DFT results

(010)-oriented MgCuAl₂ surface (Cmcm, no. 63), 4.6 Å film / r²SCAN (remark: doubtful: it includes the strain energy of another functional's geometry) / surface energy per unit area 1.13 J m⁻²